DFT results

A Ni-on-Ge substitution (Ni<sub>Ge</sub>) in Na<sub>4</sub>GeO<sub>4</sub> [P-1] was studied in DD-RSH-CAM, where its (+/0) defect level above the top of the valence band equals 2.87 eV, its (+/0) defect level below the bottom of the conduction band equals 4.52 eV, its (0/−) defect level above the top of the valence band equals 3.50 eV, its (0/−) defect level below the bottom of the conduction band equals 3.89 eV, its (−/2−) defect level above the top of the valence band equals 6.54 eV and its (−/2−) defect level below the bottom of the conduction band equals 0.85 eV.

An O vacancy defect (Vac<sub>O</sub>) in Ag<sub>2</sub>TeO<sub>3</sub> [P2<sub>1</sub>/c] was studied in hybrid DFT (HSE06) (remark: further charges may be stable; From another starting structure this defect rearranged the whole cell, so a lower form exists, its energies are upper limits, and its levels may be wrong), where its (2+/+) defect level above the top of the valence band equals 0.50 eV, its (2+/+) defect level below the bottom of the conduction band equals 2.61 eV, its (+/0) defect level above the top of the valence band equals 0.92 eV and its (+/0) defect level below the bottom of the conduction band equals 2.20 eV.

Within hybrid DFT (HSE06), the Fe-Al pair (Fe<sub>Ga</sub>–Al<sub>Ga</sub>) in β-Ga<sub>2</sub>O<sub>3</sub> is found to have a (+/0) defect level above the top of the valence band of 0.63 eV, a (+/0) defect level below the bottom of the conduction band of 3.55 eV, a (0/−) defect level above the top of the valence band of 3.77 eV and a (0/−) defect level below the bottom of the conduction band of 0.41 eV.

A Si-on-Hf antisite defect (Si<sub>Hf</sub>) in zircon-type HfSiO<sub>4</sub> was studied in hybrid DFT (HSE06), where its (+/0) defect level above the top of the valence band equals 0.61 eV, its (+/0) defect level below the bottom of the conduction band equals 6.63 eV, its (0/−) defect level above the top of the valence band equals 5.20 eV, its (0/−) defect level below the bottom of the conduction band equals 2.04 eV, its (−/2−) defect level above the top of the valence band equals 5.39 eV and its (−/2−) defect level below the bottom of the conduction band equals 1.85 eV.

The vacancy-As pair (Vac<sub>Ge</sub>–As<sub>Si</sub>) in zinc-blende Si<sub>0.5</sub>Ge<sub>0.5</sub> (chemically ordered alloy) was studied in DFT (r2SCAN) (remark: As_Si–v_Ge(-1) can rearrange into a lower defect; As_Si–v_Ge(-2) can rearrange into a lower defect), where its (−/2−) defect level above the top of the valence band equals 0.79 eV.

An As-on-Se substitution (As<sub>Se</sub>) in Al<sub>2</sub>Se<sub>3</sub> [Cc] (at (0.36, 0.41, 0.12), Wyckoff 4a) was studied in r2SCAN with HSE06 band edges (remark: further charges may be stable), where its (0/−) defect level above the top of the valence band equals 0.93 eV and its (0/−) defect level below the bottom of the conduction band equals 1.96 eV.

A Sc-on-Ba antisite defect (Sc<sub>Ba</sub>) in BaAgScS<sub>3</sub> [Pnma] was studied in hybrid DFT (HSE06) (remark: further charges may be stable), where its (+/0) defect level above the top of the valence band equals 1.78 eV and its (+/0) defect level below the bottom of the conduction band equals 0.10 eV.

A Mg-on-Ga substitution (Mg<sub>Ga</sub>) in InGaO<sub>3</sub> II was studied in r2SCAN with HSE06 band edges, where its (0/−) defect level above the top of the valence band equals 1.26 eV and its (0/−) defect level below the bottom of the conduction band equals 2.02 eV.

Within r2SCAN with HSE06 band edges, Pb on Bi's site in LaBiCu2O2Se2 [P4mm] is found to have a (0/−) defect level above the top of the valence band of 0.01 eV and a (0/−) defect level below the bottom of the conduction band of 1.00 eV.

The Ta-Sc pair (Ta<sub>Hf</sub>–Sc<sub>Hf</sub>) in ordered Hf<sub>0.5</sub>Zr<sub>0.5</sub>O<sub>2</sub> [Pc] (chemically ordered alloy) was studied in DFT (r2SCAN) (remark: some electrons of Sc_Hf–Ta_Hf(-4) may be the host's own; some electrons of Sc_Hf–Ta_Hf(-5) may be the host's own), where its (4−/5−) defect level above the top of the valence band equals 4.74 eV.

Within hybrid DFT (HSE06), interstitial O next to interstitial O in β-Si3N4 [P63/m] (remark: O_i–O_i(-4) may not be converged; O_i–O_i can rearrange into a lower defect) is found to have a (2−/4−) defect level above the top of the valence band of 3.99 eV and a (2−/4−) defect level below the bottom of the conduction band of 1.78 eV.

Within hybrid DFT (HSE06), Zr on La's site in Ba2LaAg5S6 [C2/m] (remark: further charges may be stable) is found to have a (+/0) defect level above the top of the valence band of 1.75 eV and a (+/0) defect level below the bottom of the conduction band of 0.51 eV.

Within hybrid DFT (HSE06), an O-on-N antisite defect (O<sub>N</sub>) in Zr<sub>3</sub>O<sub>3</sub>N<sub>2</sub> [Cm] (at (0.56, 0, 0.36), Wyckoff 2a) (remark: further charges may be stable) is found to have a (+/0) defect level above the top of the valence band of 3.84 eV and a (+/0) defect level below the bottom of the conduction band of 0.04 eV.

Within DFT (r2SCAN), the N-N pair (N<sub>O</sub>–N<sub>O</sub>) in hexagonal La<sub>2</sub>O<sub>3</sub> [P-3m1] (remark: N_O–N_O(+4) may not be converged; a level of N_O–N_O may be missing) is found to have a (4+/3+) defect level above the top of the valence band of 1.08 eV.

Within hybrid DFT (HSE06), a F-on-Te substitution (F<sub>Te</sub>) in ordered Cd<sub>0.5</sub>Zn<sub>0.5</sub>Te [I-42d] is found to have a (+/−) defect level above the top of the valence band of 1.28 eV and a (+/−) defect level below the bottom of the conduction band of 0.60 eV.

Within r2SCAN with HSE06 band edges, Mg on Ga's site in GaAlP2 [R3m] is found to have a (0/−) defect level above the top of the valence band of 0.07 eV and a (0/−) defect level below the bottom of the conduction band of 2.19 eV.